Compound  System  Method  Remark  Activation energy (E_a) relative to the adsorbed reactant state [eV]
reaction Ru(cyclo[CH2CHCHCHCHCH])(PhEt)* → Ru(PhEt)* + cyclo[CH2CHCHCHCHCH]* on Ru(0001)  PhEt: ethylbenzene  rev-vdW-DF2  this method missed its lab check; the saddle has no imaginary mode on a rigid slab; the barrier may be far too high, as the path may not begin at the reactant's lowest pose; DFT didn't follow the whole path  1.05